{"compound": "the rock-salt TiN(001) / bcc Mo(110) junction", "system": "listed from the bottom up, matched at 5:7 surface cells, strained by up to 2.6%, each crystal's close-packed rows turned from the last one's by 9°", "method": "r2SCAN meta-GGA", "remark": "an idealized interface", "net Bader charge per area of the lower TiN [e/nm²]": -1.1, "net Bader charge per area of the upper Mo [e/nm²]": 1.1}
{"compound": "N-terminated rock-salt TiN(111) / hcp Ru(0001) junction", "system": "written bottom/top, 7:9 surface unit cells matched, mismatch strain up to 1.2%, each crystal twisted by 19° from the previous one (close-packed rows)", "method": "r2SCAN meta-GGA", "remark": "an idealized interface", "net Bader charge per area of the lower TiN [e/nm²]": -4.6, "net Bader charge per area of the upper Ru [e/nm²]": 4.6}
{"compound": "the Ti-terminated rock-salt TiN(111) / CsCl-type RuAl(110) junction", "system": "listed from the bottom up, matched at 10:6 surface cells, strained by up to 1.2%, each crystal's close-packed rows turned from the last one's by 19°", "method": "r2SCAN meta-GGA", "remark": "an idealized interface", "net Bader charge per area of the lower TiN [e/nm²]": 6.3, "net Bader charge per area of the upper RuAl [e/nm²]": -6.3}
{"compound": "N-terminated rock-salt TiN(111) / Al-terminated θ-CuAl2(110) junction", "system": "written bottom/top, 19:7 surface unit cells matched, mismatch strain up to 1.4%, each crystal twisted by 10° from the previous one (close-packed rows)", "method": "r2SCAN meta-GGA", "remark": "an idealized interface; a layer is distorted or partly rebuilt; a lower structure may exist", "net Bader charge per area of the lower TiN [e/nm²]": -11.9, "net Bader charge per area of the upper CuAl2 [e/nm²]": 11.9}
{"compound": "B1/fcc heterointerface with TiN(001) ∥ Al(111)", "system": "bottom layer first, 10 lower to 12 upper surface cells, strain at most 3%, close-packed rows parallel", "method": "r2SCAN meta-GGA", "remark": "an idealized interface", "net Bader charge per area of the lower TiN [e/nm²]": -4.9, "net Bader charge per area of the upper Al [e/nm²]": 4.9}
{"compound": "rock-salt TiN(001) / bcc W(110) junction", "system": "written bottom/top, 12:15 surface unit cells matched, mismatch strain up to 1.7%, each crystal twisted by 8° from the previous one (close-packed rows)", "method": "r2SCAN meta-GGA", "remark": "an idealized interface", "net Bader charge per area of the lower TiN [e/nm²]": -1.0, "net Bader charge per area of the upper W [e/nm²]": 1.0}